At the r2SCAN+U level, CuMg2IrO6 (P21/c) shows a maximum altermagnetic spin splitting of 0.29 eV, an average altermagnetic spin splitting of 0.074 eV and a stabilization energy of the best altermagnetic state over the best non-altermagnetic state of 7.1 meV per magnetic atom.